{"compound": "hydroxylated α-cristobalite SiO2(101) with 4.9 single silanols per nm²", "system": "reaction O-SiH(NMe2)2* → O-SiH(NMeCH2)* + HNMe2 (hydrogen transfer between ligands; following O-H* + SiH(NMe2)3 → O-SiH(NMe2)2* + HNMe2; the grafted Si is bonded to one O of the surface), surface supercell of 1.63 nm²", "method": "rev-vdW-DF2//r2SCAN+rVV10", "remark": "not checked against measurements; a lower path may exist", "activation barrier [eV]": 2.48}
{"compound": "otherwise H-covered Si(001) with a (2×1) reconstruction", "system": "reaction C2H5* → H* + C2H4(g) (β-hydride elimination; the group's β H atom goes to the Si atom that bore the alkyl) at the two atoms of one dimer (Si-C2H5 and Si-H), surface supercell of 2.36 nm²", "method": "ωB97M-V//r2SCAN+rVV10", "remark": "not checked against measurements", "activation barrier [eV]": 3.78, "reverse barrier (from the adsorbed products) [eV]": 2.32}